Formula & Space group & System & Method & Result \\
\hline
WTaS$_{4}$ & Pm, #6 & metal: Li & r2SCAN+rVV10 & reduction limit V$_{red}$ (vs. Li) 2.59 V; theoretical Li capacity of the first reduction plateau 18 mAh/g \\
VTiLiO$_{4}$ & P4$_{3}$, #78 & metal: Li & r2SCAN+U & reduction limit V$_{red}$ (vs. Li) 1.89 V; theoretical Li capacity of the first reduction plateau 55 mAh/g; upper limit of the electrochemical stability window vs. Li 2.45 V; theoretical Li capacity of the first oxidation plateau 90 mAh/g \\